HSE06 ΔSCF on r2SCAN geometries gives a Zn atom (neighbours O at 1.90, 1.91 and 1.97 Å; H at 1.78 Å; nearest metal Zn at 2.78 Å; 1.78 Å from the defect) at an O vacancy holding one H (charge +1; as H on metal; the missing O was bonded to 1 In and 3 Zn; nearest metals Zn at 1.9 Å, In at 1.9 Å, Zn at 2.0 Å, Zn at 3.1 Å and Zn at 3.2 Å) in amorphous InGaZnO4 of low density (4.75 g/cm³) (remark: not checked against measurements; a learned potential made the glass; without the cell's charged background, about 0.2 eV higher per unit of positive charge) a core-electron binding energy shift ΔCEBE of Zn 2p from the Zn mean in the defect-free film of -0.03 eV.